Task: estimate the r2SCAN+rVV10 result for SiH₂Cl₂ adsorbed on bare C(100)-(2×1), symmetric-dimer reconstruction (not dissociated, surface concentration 0.99E14 cm-2) (remark: a lower magnetic state wasn't used; at best metastable, as a reacted form is lower in r2SCAN+rVV10).
Answer: shortest nonbonded distance from adsorbate Cl to surface C 3.37 Å, largest change in Si-Cl bond length on adsorption 0.005 Å and largest change in Si-H bond length on adsorption -0.002 Å